DFT results

Compound; Space group; Functional; Remark; Formation energy per atom [eV/atom]; lab value
o-silicon monophosphide; -; SevenNet-0 (machine-learned potential); doubtful: it includes the strain energy of another functional's geometry; -0.17; formation enthalpy -62 kJ/mol (298 K, relative to white phosphorus)
trigonal HfTaVN₃; P3m1, No. 156; PET-OMAD-S (machine-learned potential); -; -1.38; -
cubic Sr₂ScNbO₆; Fm3̄m, No. 225; LAK; -; -3.40; -
rhombohedral potassium lead tribromide; R3̄c, No. 167; DFT (PBEsol); -; -1.35; -
rhombohedral Sc₄C₃P; R3̄m, No. 166; TM; -; -0.54; -
tetragonal V₅Mn₄Cu; P4/mmm, No. 123; DFT (r2SCAN); -; -0.06; -
tetragonal Nb₂MnIn; P4/mmm, No. 123; hybrid DFT (HSE06); doubtful: it includes the strain energy of another functional's geometry; 0.34; -
monoclinic Zr₄HfWN₆; C2/m, No. 12; DFT (PBEsol); -; -1.33; -
tetragonal K₂SrSb₂O₇; I4/mmm, No. 139; DFT (LDA); doubtful: it includes the strain energy of another functional's geometry; -2.12; -
monoclinic Zr₂TiWN₄; C2/m, No. 12; PET-OMat-S (machine-learned potential); -; -1.33; -
orthorhombic CdSnZn₂Te₄; Ama2, No. 40; SevenNet-l3i5 (machine-learned potential); -; -0.36; -
triclinic NaSbV₄O₁₂; P1̄, No. 2; DFT (PBEsol); -; -2.22; -